Hg substituting for Al in K2H2AlOF5 [Cmcm] (1 in 4) was studied in PBEsol, where its net spin magnetic moment per cell equals 1 μB and its maximum atom-resolved spin moment equals 0.327 μB.
Within mBEEF, the (001) surface plane of CdGeO3 (cadmium metagermanate) [No. 15] (d_slab = 5.3 Å) is found to have a CBM depth below vacuum of 4.59 eV.
Within EV93, a gallium dopant on a silicon site (Ga_Si) in O12Si3WZn3 [No. 146] (1 of 6 replaced) is found to have a net spin magnetic moment per cell of 1 μB and a maximum atom-resolved spin moment of 0.488 μB.
Within HSE12, the (010) surface plane of Hg2MgSSe2 [No. 36] (d_slab = 10.9 Å) is found to have an ionisation energy of 6.38 eV.
Within PBEsol+DMFT, a magnesium dopant on a nickel site (Mg_Ni) in trirutile-type nickel tantalate (1 of 4 replaced) is found to have a largest lasting magnetic moment of any d shell in the paramagnetic regime of 1.859 μB and a largest instantaneous d-shell moment m_inst of 1.901 μB.
IrCo2Ni2Al5 [P4mm] was studied in PET-OMat-S (machine-learned potential), where its bulk modulus B0 equals 174 GPa.
Within r2SCAN, Br10RbS2Ta2Tl3 [No. 25] (remark: doubtful) is found to have a hole conductivity effective mass (directional harmonic mean) of 1.431 mₑ.
Ti2Pt2GeSi [R3m] was studied in HSE06, where its calculated maximum bandgap in the neighbourhood of the Fermi energy equals 1.653 eV and its calculated ε(lowest unoccupied) − ε(highest occupied) equals 1.653 eV.